DFT results

r²SCAN run on Mg2Cu3Ge (magnesium copper germanide) (R-3m) finished: cell parameter a = 5.014 Å, c lattice constant = 12.01 Å
GGA-PBEsol run on HfNb3O8 (hafnium niobium oxide) (R-3m), N substituting for O (site 1 of 4), doped with 4.17% nitrogen finished: cell parameter a = 3.505 Å, c lattice constant = 34.77 Å, average bond length at the dopant site (4 nearest neighbors) = 2.110 Å, atomic volume change ΔΩ/Ω0 = 0.779 %
r²SCAN run on ClHYZr (R3m) finished: cell parameter a = 3.537 Å, c lattice constant = 22.16 Å
r²SCAN run on A15 Nb3Si (Pm-3n), Cd substituting for Nb, 1 of 24 replaced finished: cell parameter a = 5.109 Å, average bond length at the dopant site (14 nearest neighbors) = 3.025 Å, atomic volume change ΔΩ/Ω0 = 0.603 %
r²SCAN run on SrAg6As2 (strontium silver arsenide) (P4/mmm), Zn substituting for Ag (site 1 of 3), 1 of 24 replaced finished: cell parameter a = 4.269 Å, c lattice constant = 9.853 Å, average bond length at the dopant site (12 nearest neighbors) = 2.886 Å, atomic volume change ΔΩ/Ω0 = -0.530 %
HSE run on Po2Rb3Se2Ta (Fmm2) finished: cell parameter a = 11.58 Å, lattice parameter b = 13.06 Å, c lattice constant = 9.033 Å, ρ = 4.926 g/cm^3, average distance from each atom to its closest neighbor = 2.877 Å, shortest interatomic distance = 2.370 Å
r²SCAN run on anti-ReO3 cuprous nitride, S substituting for N, 1 of 8 replaced finished: cell parameter a = 3.794 Å, average bond length at the dopant site (6 nearest neighbors) = 2.370 Å, atomic volume change ΔΩ/Ω0 = 0.346 %
r²SCAN run on Mg3Sc3CuGe2 (magnesium scandium copper germanide) (P31m), Ga substituting for Ge, 1 of 6 replaced finished: cell parameter a = 6.992 Å, c lattice constant = 4.039 Å, average bond length at the dopant site (9 nearest neighbors) = 2.834 Å, atomic volume change ΔΩ/Ω0 = 0.355 %
GGA-PBEsol run on MnFe4Ni (Amm2) finished: cell parameter a = 3.943 Å, lattice parameter b = 2.829 Å, c lattice constant = 11.75 Å, ρ = 8.539 g/cm^3, average distance from each atom to its closest neighbor = 2.400 Å, shortest interatomic distance = 2.380 Å
r²SCAN run on Cu5In intermetallic (Cmmm), Zn substituting for Cu (site 1 of 3), 1 of 30 replaced finished: cell parameter a = 3.863 Å, lattice parameter b = 10.42 Å, c lattice constant = 3.905 Å, average bond length at the dopant site (12 nearest neighbors) = 2.708 Å, atomic volume change ΔΩ/Ω0 = 0.607 %
GGA-PBEsol run on ZrMnP (Pnma), Hf substituting for Zr, 25% Hf finished: cell parameter a = 6.353 Å, lattice parameter b = 3.592 Å, c lattice constant = 7.385 Å, average bond length at the dopant site (15 nearest neighbors) = 2.917 Å, atomic volume change ΔΩ/Ω0 = -0.629 %
r²SCAN run on ZrIr2In intermetallic (P4/mmm), Y substituting for Zr, 1 of 8 replaced finished: cell parameter a = 4.343 Å, c lattice constant = 3.659 Å, average bond length at the dopant site (12 nearest neighbors) = 2.965 Å, atomic volume change ΔΩ/Ω0 = 0.699 %
r²SCAN run on AsI5Pb4 (P-1) finished: cell parameter a = 4.533 Å, lattice parameter b = 9.103 Å, c lattice constant = 10.29 Å
r2SCAN+rVV10 run on W2MoReS8 (tungsten molybdenum rhenium sulfide) (Imm2), Ta substituting for W, 1 of 4 replaced finished: cell parameter a = 3.216 Å, lattice parameter b = 24.21 Å, c lattice constant = 5.529 Å, average bond length at the dopant site (6 nearest neighbors) = 2.438 Å, atomic volume change ΔΩ/Ω0 = -0.549 %
r²SCAN run on ZrPd6Si4 (zirconium palladium silicide) (P-6m2), Pt substituting for Pd (11-fold site), 1 of 36 replaced finished: cell parameter a = 7.125 Å, c lattice constant = 3.737 Å, average bond length at the dopant site (11 nearest neighbors) = 2.717 Å, atomic volume change ΔΩ/Ω0 = 0.044 %
GGA-PBEsol run on HfTe4 (hafnium telluride) (C2/c) finished: cell parameter a = 9.188 Å, lattice parameter b = 9.202 Å, c lattice constant = 7.096 Å